According to r2SCAN on HSE06 geometries, Sr_Al in AlN (charge +1, spin 1, about Cs symmetry, nucleus: Al with 4 N at 1.85 to 1.94 Å, 1.94 Å from the atom with the most spin, mean of 2 alike) (remark: the isotropic part lacks core polarization) has an a_iso(²⁷Al) of -9.92 MHz and a ²⁷Al dipolar hyperfine coupling b (A∥ = a_iso + 2b) of 0.29 MHz.